First-principles data

silicon (Si), substitutional Pt dopant (Pt_{Si}), q = +1, 1 unpaired spin, defect density 1e20 cm⁻³, without phonon-carrier scattering by r2SCAN + T-matrix and Boltzmann transport (remark: this method missed its lab check on dopants that give free carriers; leaves out scattering by the defect's spin or reorientation; rough, as its electronic state depends on the k-points) -> average inverse relaxation time for phonon-defect scattering at 1 THz (mass term only) 1.3 ns⁻¹, average inverse relaxation time for phonon-defect scattering at 1.5 THz (mass term only) 12 ns⁻¹, average inverse relaxation time for phonon-defect scattering at 2 THz (mass term only) 140 ns⁻¹, average inverse relaxation time for phonon-defect scattering at 3 THz (mass term only) 160 ns⁻¹, average inverse relaxation time for phonon-defect scattering at 4 THz (mass term only) 77 ns⁻¹, average inverse relaxation time for phonon-defect scattering at 6 THz (mass term only) 74 ns⁻¹
a-Al2O3-coated a-InGaZn4O7, added Al atom (bonded to 5 O at 1.78 to 2.03 Å; 2.3 Å into the amorphous InGaZn4O7 from the interface) at Al on Zn's site with added H (charge +2; 2.2 Å into the amorphous InGaZn4O7 from the interface) in a stack by HSE06 (remark: one small model of the interface; includes a wider rearrangement of the stack) -> ground-state intrinsic atomic orbital (IAO) charge on the aluminum atom 1.15 e
tetragonal molybdenum disilicide (MoSi2) (I4/mmm), W dopant on a Mo site (W_{Mo}) by PBEsol (remark: not checked against measurements) -> defect formation energy relative to the lowest-energy W site at the Mo-rich limit where a native defect becomes spontaneous 0.41 eV, defect formation energy relative to the lowest-energy W site at the Si-rich limit where a native defect becomes spontaneous 0.00 eV, defect formation energy relative to the lowest-energy W site, with chemical potentials halfway between their extremes 0.00 eV
interstitial hydrogen in amorphous gallium zinc oxide (Ga:Zn = 5:1), charge state q = +1, hydroxyl with r(O–Ga) = 1.91, 1.91 Å and r(H···O) = 2.05 Å to the next O by r2SCAN (remark: a learned potential made the glass; this method's wavenumbers just missed their lab check) -> harmonic ν(O-H) 3616 cm^-1, bond length d(O-H) 0.971 Å, QTAIM charge of H 0.59 e
hydroxylated α-cristobalite SiO2(101) with 4.9 single silanols per nm², reaction O-H* + Hf(NEtMe)4 → O-Hf(NEtMe)3* + HNEtMe (first ligand exchange), surface cell area 1.63 nm² by r2SCAN+rVV10 -> d(H–N) at the TS (bond formed) 1.48 Å, d(Hf–O) at the TS (bond formed) 2.87 Å, R(O-H) in the transition-state geometry, bond broken 1.08 Å, R(Hf-N) in the transition-state geometry, bond broken 2.12 Å, lower bound on the imaginary frequency of the transition state 47 cm^-1
bare Ru(0001), Si atom (in C6H18N3Si; bonded to 3 N, and to Ru of the surface) of reacted SiH(NMe2)3 (split into C6H18N3Si (on Ru) and H (on Ru)), coverage 0.99 per nm² by r2SCAN ΔSCF on r2SCAN+rVV10 geometries (remark: not checked against measurements; other products may be lower) -> core-level Si 2p3/2 binding-energy shift (relative to Si bonded to H and 3 N in gaseous SiH(NMe2)3, after adding the adsorbate-free surface's work function) -0.42 eV, initial-state part of the Si 2p3/2 shift (relative to Si bonded to H and 3 N in gaseous SiH(NMe2)3, after adding the adsorbate-free surface's work function) 2.22 eV, final-state (screening) part of the Si 2p3/2 shift (relative to Si bonded to H and 3 N in gaseous SiH(NMe2)3, after adding the adsorbate-free surface's work function) -2.64 eV
non-crystalline Ga2O3, one H2 molecule, at the TS, bottleneck of one cell, ring = 5 Ga + 5 O, d(bottleneck center–nearest atom) = 1.83 Å in the unperturbed host, guest–host d_min = 1.72 Å for H···O by r2SCAN+rVV10 (remark: a learned potential made the glass; bonds of the glass change; for the intact gas, which may also react with the glass) -> net Bader charge on the molecule -0.02 e, molecular bond length 0.758 Å, maximum atomic displacement of the glass 0.47 Å, energy cost of deforming the glass 0.44 eV
cubic molybdenum (Mo) (Im-3m), (322) slab, vicinal to (211), no surface reconstruction by r2SCAN+rVV10 on rescaled PBEsol geometries (remark: not checked against measurements) -> γ_surf 3.6 J/m² [experiment: Mo (Im-3m): mean surface energy 1.96 J/m² (solid at melting point)]